Calculations on the reaction O-Y(C5H5)2* + H2O → O-Y(C5H5)(OH)* + CpH (co-reactant's ligand exchange; following O-H* + YCp3 → O-Y(C5H5)2* + CpH; the grafted Y is bonded to one O and one OH of the surface) on hydroxylated bixbyite Y2O3(111), with 3.1 bridging OH per nm² (1.94 nm² cell) with transition-state theory on r²SCAN+rVV10 (remark: this method missed its lab check on barriers; the barrier may be largely the molecule's release from another site; the products lie above the transition state) yield a common logarithm of the barrier-crossing frequency per free site, in s⁻¹, from the gas at 1 Torr and 300 °C of 2.6, a common logarithm of the barrier-crossing frequency per free site, in s⁻¹, from the gas at 1 Torr and 400 °C of 2.6, a log10 of the rate constant in s⁻¹ from the adsorbed state at 100 °C of -1.5, a log10 of the rate constant in s⁻¹ from the adsorbed state at 200 °C of 1.5, a log10 of the rate constant in s⁻¹ from the adsorbed state at 300 °C of 3.5 and a log10 of the rate constant in s⁻¹ from the adsorbed state at 400 °C of 4.9.

Calculations on substitutional C on the Si site near the interface of nitrided SiO₂ on 4H-SiC(112̄0) (0.9 Å into the 4H-SiC from interface 1, at a site bonded to 1 C + 2 N + 1 O, Fermi level at the VBM of 4H-SiC, against graphite and Si) with hybrid DFT (HSE06) (remark: one site in one model; not checked against measurements) yield an E_form(q = +2) of 5.92 eV, an E_form(q = +1) of 5.49 eV, an E_form(q = 0) of 5.50 eV, an E_form(q = -1) of 8.92 eV and an E_form(q = -2) of 12.76 eV.

Calculations on oxygen interstitial (O_i) in a-In-Ga-Zn-O with In:Ga:Zn = 1:2:1 (site average) with DD-PBE0 (remark: a learned potential made the glass; not checked against measurements; it may sooner change its charge at some sites; a lower hop is often missed) yield a lowest single-hop barrier (charge -2, the spare oxide ion moves on) of 0.93 eV.

Calculations on a Si atom (in H2ISi; bonded to 2 H and I, and to O of the surface) of reacted SiH2I2 (split into H2ISi (on O and Zn) and I (on Zn)) on pristine (101̄0)-oriented slab of wurtzite-phase ZnO (surface concentration Γ = 0.75 nm⁻²) with r²SCAN on r²SCAN+rVV10 geometries (remark: other products may be lower) yield a ground-state partial charge on Si from Bader analysis of 2.65 e, an atoms-in-molecules (AIM) charge on Si with the core vacancy present and its charge counted of 1.93 e and an adsorbate Bader electron gain in the core-hole state (overstates charge transfer) of 0.36.

With HISS, we obtain for a gallium vacancy defect next to an indium-on-gallium substitution in gallium nitride (GaN) (net spin moment: 2 μB for charge -1, 1 μB for charge -2, metastable defect configuration for charge -2) (remark: such values missed their lab check) an energy released on relaxing charge state -1 from the equilibrium geometry of charge state -2 to its own of 0.69 eV, an electron–phonon coupling strength (Huang–Rhys factor) in charge state -1, from the geometry of charge state -2 of 16, an effective mode energy in charge state -1, one-dimensional -1/-2 configuration coordinate of 39 meV, an energy released on relaxing charge state -2 from the equilibrium geometry of charge state -1 to its own of 0.73 eV, an electron–phonon coupling strength (Huang–Rhys factor) in charge state -2, from the geometry of charge state -1 of 16 and an effective mode energy in charge state -2, one-dimensional -1/-2 configuration coordinate of 42 meV.

With DD-PBE0 on HSE06 geometries, we obtain for a palladium-on-silicon substitution in beta-Si₃N₄ (charge +1, spin 1/2, about Cs symmetry, nucleus: N with 3 Si at 1.71 to 1.73 Å, 4.39 Å from the atom with the most spin) an isotropic hyperfine parameter A_iso of ¹⁴N of 4.57 MHz, a dipolar hyperfine coupling T of ¹⁴N (A∥ = A_iso + 2T) of 1.81 MHz, a ¹⁴N nuclear quadrupole coupling constant of -2.01 MHz and a spin-up minus spin-down electron count in the atom's Voronoi cell of 0.032 electrons.

With HISS, we obtain for a Ge dangling bond with two Ge and one Si back-bond near the SiO₂/Si₀.₂₅Ge₀.₇₅(001) interface, the Si₀.₂₅Ge₀.₇₅ relaxed (0.5 Å into the Si0.25Ge0.75 from interface 2, total charge 0, reaction: Ge-H + H′2 → Ge-H′ + HH′) (remark: one path at one site in one model; the same calculation in HSE06 missed its lab check) an activation energy of the forward reaction of 3.18 eV, a reverse reaction barrier of 2.52 eV and a reaction energy ΔEr (EFS − EIS) of 0.65 eV.

Calculations on (Mg, Si) co-doped layered hexagonal AlN with 16.7% Mg and 16.7% Si on the cation sites, layers held flat (in-plane cell vectors of the wurtzite phase's (0001) plane scaled by +2% biaxial strain, one special quasi-random Al₃₂Mg₈Si₈N₄₈ cell) with HSE06 on r²SCAN+rVV10 geometries (remark: not checked against measurements) yield a film energy relative to the wurtzite-type film of 299.0 meV per formula unit.